Task: estimate the r²SCAN+rVV10 result for HgSbAs (R3m, no. 160).
Answer: ρλ along the worst axis 55.9 ×10⁻¹⁶ Ω m²

Q: What does r²SCAN+rVV10 give for C13H14BrNO2S2 (P-1, no. 2)?
A: The average partial charge on carbon by Bader partitioning is 0.19 e, the average partial charge on hydrogen by Bader partitioning is 0.07 e, the average partial charge on oxygen by Bader partitioning is -1.15 e, the average partial charge on nitrogen by Bader partitioning is -1.30 e, the average partial charge on sulfur by Bader partitioning is 0.13 e and the average partial charge on bromine by Bader partitioning is -0.05 e.

Q: What does r²SCAN+U+rVV10 give for Ti2NaI6 (C2, no. 5)?
A: The b-axis hole effective mass is 1.8 m0, the hole effective mass at 8° from the normal to the bc plane is 3.6 m0 and the hole mass 8° off the c-axis is 15 m0.

Task: estimate the r2SCAN result for SnPtPd (P63/mmc, no. 194).
Answer: real part of the dielectric function at 633 nm -4.9 and imaginary part of the dielectric constant at a wavelength of 633 nm 13